Calculated properties

crystal  space group  theory  calculated energy band gap [eV]
Sn₂ZrS₄Te₂  #164  N12-SX  0.00